- rock-salt silver(I) chloride, under biaxial strain of -1.5% in the (110) plane: GFN1-xTB (tight binding) energy relative to the unstrained cell 1.518 meV/atom, mean in-plane stress, positive in tension -0.762 GPa
- GeSnS3Se (P3m1), -3% biaxial strain in the (0001) plane: PET-MAD-S 1.6+D3(BJ) (machine-learned potential) energy relative to the unstrained cell 21.79 meV/atom, mean in-plane stress, positive in tension -5.500 GPa